trigonal Cd4Zn9Mn2Ge3S18 (space group P3m1) was studied in r²SCAN, where its site magnetic moment (max.) equals 4.13 μB, its Js equals 0.00 T and its energy gain of the FM state over the most stable alternative spin configuration equals -115 meV per magnetic atom.
Within r²SCAN, MgMnRhSn (space group I-4m2) is found to have a site magnetic moment (max.) of 3.99 μB, a Js of 0.72 T and a modulus of the electron spin polarization P(EF) of 16 %.
Within r²SCAN+U+rVV10, MgMnSiO4 (space group Pnma) is found to have a site magnetic moment (max.) of 4.23 μB, a Js of 0.00 T and an energy gain of the FM state over the most stable alternative spin configuration of -15 meV per magnetic atom.
Within r²SCAN+rVV10, orthorhombic La4AsO2 (space group Pnma) (remark: the magnetic order is undecided) is found to have a site magnetic moment (max.) of 0.18 μB, a Js of 0.00 T, a modulus of the electron spin polarization P(EF) of 0.00 % and an energy gain of the FM state over the most stable alternative spin configuration of -2 meV per magnetic atom.
Within r²SCAN+U+rVV10, monoclinic Ni3SnO5 (space group Pc) is found to have a site magnetic moment (max.) of 1.67 μB, a Js of 0.25 T and an energy gain of the FM state over the most stable alternative spin configuration of -75.6 meV per magnetic atom.
Within r²SCAN+rVV10, rhombohedral NbAsS5 (space group R3m) is found to have a site magnetic moment (max.) of 0.12 μB, a Js of 0.00 T, a modulus of the electron spin polarization P(EF) of 5 % and an energy gain of the FM state over the most stable alternative spin configuration of 18 meV per magnetic atom.
hexagonal Mn4PbAs2 (space group P6_3/mmc) was studied in SCAN, where its site magnetic moment (max.) equals 3.88 μB, its Js equals 0.00 T, its modulus of the electron spin polarization P(EF) equals 0.00 % and its energy gain of the FM state over the most stable alternative spin configuration equals -141 meV per magnetic atom.
monoclinic Mn2AlO2F3 (space group Cm) was studied in r²SCAN+U, where its site magnetic moment (max.) equals 4.22 μB, its Js equals 0.00 T and its energy gain of the FM state over the most stable alternative spin configuration equals -24 meV per magnetic atom.
orthorhombic Ru2P2Se (space group Pmn2_1) was studied in r²SCAN+rVV10 (remark: the magnetic order is undecided), where its site magnetic moment (max.) equals 0.45 μB, its Js equals 0.02 T and its modulus of the electron spin polarization P(EF) equals 23 %.
cubic Mn2WAl (space group Fm-3m) was studied in r²SCAN, where its site magnetic moment (max.) equals 3.23 μB, its Js equals 1.05 T, its modulus of the electron spin polarization P(EF) equals 4 % and its energy gain of the FM state over the most stable alternative spin configuration equals 117 meV per magnetic atom.
RuO(NO3)2 (space group P4bm) was studied in r²SCAN+rVV10, where its site magnetic moment (max.) equals 0.50 μB, its Js equals 0.00 T and its energy gain of the FM state over the most stable alternative spin configuration equals -31 meV per magnetic atom.
Within r²SCAN+rVV10, trigonal In3NbS6 (space group P3m1) (remark: the magnetic order is undecided) is found to have a site magnetic moment (max.) of 0.41 μB, a Js of 0.03 T, a modulus of the electron spin polarization P(EF) of 78 % and an energy gain of the FM state over the most stable alternative spin configuration of 0.0 meV per magnetic atom.
Within r²SCAN+U, tetragonal Mg2CoO4 (space group P4_122) is found to have a site magnetic moment (max.) of 0.99 μB, a Js of 0.00 T and an energy gain of the FM state over the most stable alternative spin configuration of -4 meV per magnetic atom.
Ni10Co7Fe6Si7O40 (space group Cm) was studied in r²SCAN, where its site magnetic moment (max.) equals 3.78 μB, its Js equals 0.71 T and its energy gain of the FM state over the most stable alternative spin configuration equals -111 meV per magnetic atom.
orthorhombic Sc4Ni2In3Si (space group Amm2) was studied in r²SCAN (remark: the magnetic order is undecided), where its site magnetic moment (max.) equals 0.27 μB, its Js equals 0.00 T, its modulus of the electron spin polarization P(EF) equals 0.00 % and its energy gain of the FM state over the most stable alternative spin configuration equals -1 meV per magnetic atom.
monoclinic PtWSe3 (space group Pm) was studied in r²SCAN+rVV10, where its site magnetic moment (max.) equals 0.35 μB, its Js equals 0.00 T, its modulus of the electron spin polarization P(EF) equals 0.00 % and its energy gain of the FM state over the most stable alternative spin configuration equals -19 meV per magnetic atom.